Calculated properties

[ωB97M-V//ωB97X-D3(BJ)] gas-phase ion-pair formation e⁻ + InCl2(NMe3) → InCl2⁻ + NMe3⁺ + e⁻ (remark: not checked against measurements): thermochemical threshold energy at 0 K = 5.57 eV
[DFT-HSE06] zinc-blende GeSi [F-43m], substitutional Au impurity at the Ge site: highest stable charge = 1 e
[r2SCAN ΔSCF on r2SCAN+rVV10 geometries] clean TiN(100) surface, surface Ti atom (bonded to 5 N, and to O of the adsorbate; level with the adsorbate-free surface's top heavy atom; one of 2 alike) beside reacted tBuCOOH (split into C5H9O2 (on Ti) and H (on Ti)), coverage 0.86 per nm² (remark: its lab check passed, but had no case like this; its calibration, in a metal, may not carry over; other products may be lower): core-level Ti 2p3/2 binding energy (from the Fermi level, calibrated to one measured line) = 455.14 eV
[DFT-HSE06] amorphous InGaZnO4 of low density (4.75 g/cm³), O vacancy holding two H (charge +1; as two H on metals; the missing O was bonded to 1 In and 3 Zn; nearest metals Zn at 1.8 Å, In at 2.0 Å, Zn at 2.1 Å, Zn at 3.0 Å and Zn at 3.1 Å) (remark: not checked against measurements; a learned potential made the glass; the structure isn't a minimum in HSE06): energy relative to the mean of the two neighbouring charge states (positive if this form is never stable) = 1.96 eV
[ωB97M-V/SMD//B3LYP-D4] wet-etch step in which aqueous HF2⁻ breaks the Si-Ge bond of Si(OSiH3)2(GeH3)-GeH3 (cluster model for SiGe with native oxide on top), 3 further explicit waters, etchant at 1 mol/L, associative path (remark: this method missed its lab check): Gibbs energy of the reactant complex relative to the separated reactants (25 °C) = 31.4 kJ/mol, Gibbs energy of the first transition state relative to the separated reactants (Si-F forms, 25 °C) = 43.9 kJ/mol, Gibbs energy of the first intermediate relative to the separated reactants (adduct, 25 °C) = 30.0 kJ/mol, Gibbs energy of the second transition state relative to the separated reactants (Si-Ge breaks, 25 °C) = 42.1 kJ/mol, Gibbs energy of the second intermediate relative to the separated reactants (with the bond broken and a new group on the center, 25 °C) = 18.9 kJ/mol, Gibbs energy of the third transition state relative to the separated reactants (H transfer, 25 °C) = 49.0 kJ/mol
[r2SCAN+rVV10] AlF3 in the amorphous phase, reaction Al* + 3 F* + SiH4(g) → Al vacancy + AlHF2(g) + SiH3F(g) at a top Al atom (originally bonded to 5 F), 1.39 nm² cell (remark: this method missed its lab check on which materials etch; one site of one small amorphous model): overall reaction energy per atom removed = 4.86 eV
[DFT-PBEsol] TiO2 (anatase, 8 f.u.) with Sb on 1 of the Ti sites and N on 1 of the O sites, lowest arrangement found, stress-free, space group Cm, the ideal anatase cell's axes a ≤ b, single domain at 0 K and fixed strain (remark: the same calculation in r2SCAN+rVV10 missed its lab check): mean static permittivity = 44.7, static permittivity along a = 54.5, static permittivity along b = 53.0, static permittivity along c = 26.6
[r2SCAN+rVV10] a-SiCN:H with 21 at.% H (modeled as Si46N32C26H28), reaction Si-N + H2O → Si-OH + H-N of one molecule with one Si-N bond, at one 1.81 Å bond picked as typical, with the attacked Si bonded to 3 N and 1 C, and the leaving N to 3 Si at angles of 113° and 121° to the bond (remark: this method missed its lab check on reaction energies; the glass is a bond-switching model; other bonds change too; this glass's gap and easiest reactions may be those of defects): reaction energy (from the free gas and the empty glass, negative if favourable) = 0.98 eV
[optB88-vdW//PBE0-D3(BJ)] gas-phase reaction CH2NH → CHNH + H (remark: not checked against measurements): reaction enthalpy at 298 K = 387.8 kJ/mol
[DD-RSH-CAM] zinc-blende AlAs [F-43m], interstitial Si (remark: a lower state may be missing; a charge may not be stable; this method missed its lab check): transition level above valence band (+2/+1) = 1.37 eV, transition level below conduction band (+2/+1) = 0.86 eV, transition level above valence band (+1/0) = 1.40 eV, transition level below conduction band (+1/0) = 0.84 eV, transition level above valence band (0/-1) = 2.09 eV, transition level below conduction band (0/-1) = 0.14 eV
[rev-vdW-DF2] H-transfer step from adsorbed SiH2CH3 to the Cu(111) surface, SiH2CH3* → SiHCH3* + H* (remark: this method missed its lab check): activation barrier from the adsorbed reactant = 0.31 eV
[r2SCAN-D4//ωB97X-D3(BJ)] gas-phase ion-pair formation e⁻ + SiH3(tBu) → SiH2(tBu)⁺ + H⁻ + e⁻ (remark: not checked against measurements): thermochemical threshold energy at 0 K = 10.01 eV